Computed values

| formula | symmetry | case | functional | remark | result |
|---|---|---|---|---|---|
| hydroxylated m-ZrO2(-111) with 4.5 × 10¹⁴ bridging OH/cm² | - | reaction [C4H10O3P]H* + MoO2Cl2 → [C4H10O3P]MoO2Cl* + HCl at a full inhibitor layer of butylphosphonic acid (bound by BuPO3H2 + OH* → PC4H10O3* + H2O; 4.5 per nm²), in-plane cell area 1.33 nm², pressure of the gas 10 Pa | transition-state theory on r²SCAN+rVV10 | not checked against measurements; a chelated product may be lower; an unconfirmed saddle; the reference layer relaxed to a lower form; the separated products may be too high; with estimated vibrations | log10 of the net rate per site in s⁻¹, ignoring competing reactions (250 °C) -2.5; log10 of the net rate per site in s⁻¹, ignoring competing reactions (400 °C) -2.0; log10 of the net rate per site in s⁻¹, ignoring competing reactions (550 °C) -1.6 |
| Ta3Sb | Pm-3n | r2SCAN structure | r²SCAN + Boltzmann transport with a constant mean free path | this method missed its lab check; the bands' parts of the mean Hall coefficient nearly cancel, so unequal scattering could change even its sign | ordinary weak-field Hall coefficient at 295 K (negative if electron-like) 5.68 ×10⁻¹⁰ m³/C |
| clean W(110) | - | AlCl3 adsorbed, in-plane cell area 1.13 nm² | r²SCAN+rVV10 | - | molecular adsorption energy (negative if bound) -2.72 eV |
| gaseous SnH2(AsH3) | - | - | PBE0-D3(BJ) | - | Sn-H distance (centre to ligand) 1.779 Å; Sn-As distance (centre to ligand) 2.784 Å; intrinsic atomic orbital charge on the central Sn 0.06 e; Bader charge on the central Sn 0.72 e |
| a-In–Ga–Zn–O with cation ratio In:Ga:Zn = 1:3:2 | - | Zn atom (neighbours O at 1.89, 2.03, 2.05 and 2.08 Å; nearest metal Ga at 3.01 Å; 4.73 Å from the defect) at an O vacancy (charge +1; the missing O was bonded to 3 Ga; nearest metals Ga at 1.7 Å, Ga at 1.7 Å, Zn at 3.1 Å, Ga at 3.3 Å and Zn at 3.3 Å) | HSE06 on r²SCAN geometries | a learned potential made the glass; this form is never the stable one in HSE06 | net s spin on the atom (in its PAW sphere) 0.003 electrons; net p spin on the atom (in its PAW sphere) 0.002 electrons; net d spin on the atom (in its PAW sphere) 0.000 electrons |
| Ni2Zn3Si | Fd-3m | cell and coordinates from the r²SCAN meta-GGA | HSE06 + Boltzmann transport with a constant relaxation time | the same calculation in r2SCAN missed its lab check on Hall coefficients for a constant mean free path | ordinary weak-field Hall coefficient at 295 K (negative if electron-like) 1.23 ×10⁻¹⁰ m³/C |
| SiClI2* → SiI2* + Cl* on the Si-terminated Mo3Si(110) surface | - | - | optB88-vdW//rev-vdW-DF2 | the same calculation in rev-vdW-DF2 missed its lab check | activation barrier from the adsorbed reactant 0.61 eV |
| adsorbed NF3 on a fluorinated wz-ZnO (10-10) surface carrying 11.9 F atoms per nm² | - | molecular adsorption, coverage 0.75 nm⁻² | ωB97M-V//r²SCAN+rVV10 | not checked against measurements; the surface is metastable, as it has a lower form; at best metastable, as a reacted form is lower in r2SCAN+rVV10 | adsorption energy (negative if bound) -0.29 eV |
| elementary step Si2Cl6* → 2SiCl3* on CoSi(100) (Co/Si-terminated) | - | - | RPBE//rev-vdW-DF2 | not checked against measurements | reaction energy (each species adsorbed separately) -1.46 eV |
| substitutional Si on the Ni sublattice at the Σ9 (221)/[1-10] STGB in CsCl-type NiAl | - | replacing nickel 2.7 Å from the grain-boundary plane, one solute atom for every 0.74 nm² | r2SCAN meta-GGA | not checked against measurements | segregation energy from a substitutional site in bulk NiAl (negative if bound) -0.94 eV |
| isolated Sb⁰–Lu⁰ atom pair | - | lowest electronic state found, head-on collision, vs. center-of-mass energy | scalar-relativistic LDA | not checked against measurements | distance of closest approach (at 1000 eV) 0.733 Å; distance of closest approach (at 3000 eV) 0.540 Å |
| the gas-phase abstraction MoO2Cl2 + CH3 → MoO2Cl + CH3Cl | - | - | PW6B95-D3(BJ)//ωB97X-D3(BJ) | the same calculation in ωB97M-V missed its lab check on transition metals' reaction enthalpies | reaction enthalpy at 298 K 55.0 kJ/mol |
| amorphous phosphosilicate with a 1:8 phosphorus-to-silicon atom ratio (represented by Si32P4O74) | - | reaction P-O + HF → P-F + H-O of one molecule with one P-O bond, one site chosen for a low-lying TS, d(P–O) = 1.58 Å, ∠P–O–P = 132°, 4 O on the attacked P, 2 P on the leaving O | transition-state theory on r²SCAN+rVV10 | not checked against measurements; the glass is a bond-switching model; other bonds change too; the highest of 3 saddles; the H passes by way of another atom; rough, as the saddle's unstable mode wasn't resolved; a higher saddle may lie on the way; no tunnelling or back reaction | log10 of the rate per bond in s⁻¹ (in equilibrium with the gas at 1 bar, 400 °C) 2.3; log10 of the rate per bond in s⁻¹ (in equilibrium with the gas at 1 bar, 900 °C) 3.6 |
| amorphous In-Ga-Zn oxide (In:Ga:Zn = 1:1:2) | - | Ga atom (neighbours O at 1.83, 1.85, 1.86 and 1.97 Å; nearest metal Zn at 3.18 Å), defect-free, quenched sample 5 | r2SCAN meta-GGA | not checked against measurements; a learned potential made the glass | initial-state Ga 1s binding-energy shift (relative to its element's mean in the defect-free film) -0.06 eV |
| 4H-SiC | P63mc | Cl on C's site next to a vacancy of Si, 4H polytype, charge 0, spin 1/2, on the hexagonal site of C and the quasi-cubic site of Si, about C1 symmetry, nucleus: Si with 4 C at 1.83 to 1.90 Å, 1.83 Å from the atom with the most spin | HSE06 hybrid DFT | the isotropic part lacks core polarization | principal ²⁹Si hyperfine value (smallest in size) 31.9 MHz; principal ²⁹Si hyperfine value (middle in size) 33.3 MHz; principal ²⁹Si hyperfine value (largest in size) 35.5 MHz |
| beta-trisilicon tetranitride | - | Nb replacing Si (NbSi), spin-polarized, total moment 0 μB at charge state -3 and 1 μB at charge state -4, not the lowest-energy structure but a metastable one at charge state -3 | DD-r²SCAN | one charge is never the lowest (negative U); an unsure charge correction; such barriers missed their lab check, and real ones can be far lower | classical capture barrier from the configuration-coordinate curves (electron capture at charge -3) 0.16 eV; Marcus capture barrier (electron capture at charge -3) 0.15 eV |